Simulation summary

HfZrS2Se2 [P3m1] (+2.4% biaxial strain in the (0001) plane) was studied in GW (G0W0 from PBE), where its calculated VBM–CBM gap equals 1.25 eV.
C₅Si₃ [P4̄3m] (-0.75% biaxial strain in the (001) plane) was studied in PBE+D3, where its elastic strain energy equals 1.719 meV atom⁻¹ and its average in-plane stress (tensile positive) equals -4.049 GPa.
Within DFT (LDA), CdO₄Sn₃ [C2/m] is found to have an average volume per atom of 15.6 Å^3/atom.
Within DFT-PBE, Al₂CoIr [P4/mmm] is found to have a magnetic moment per atom of 0.07 μB/atom.
H₆Pb₂Zn [I4/mmm] was studied in PET-OMAD-S (machine-learned potential), where its lowest optical phonon frequency at Γ (imaginary shown as negative) equals -262.7 cm^-1.
GeSi₃ [R3m] was studied in DFT-PBE, where its average volume per atom equals 21.3 Å^3/atom.
O₂Si [C2/c] (-1.5% uniaxial strain along [100]) was studied in PET-OMAD-S+D3(BJ) (machine-learned potential), where its elastic strain energy equals 0.707 meV atom⁻¹ and its uniaxial tensile stress (negative in compression) equals -1.092 GPa.
Within optB88-vdW, GePbRu₆ [P6̄m2] is found to have a magnetic moment per atom of 0.04 μB/atom.